Calculated properties

compound; symmetry; functional; result
GaTh5Se4; I4/m; r²SCAN+rVV10; mean atomic volume 26.6 Å^3/atom
NaAl(SeO4)2; C2/m; DFT-r2SCAN; "electron density-of-states effective mass 0.59 mₑ; NC (300 K) 1.1e+19 cm⁻³; splitting between the lowest and second-lowest conduction bands 1.07 eV; effective mass of a hole (m*h) 2.2 mₑ; mdh* 3.3 mₑ; effective valence band density of states (300 K) 1.5e+20 cm⁻³"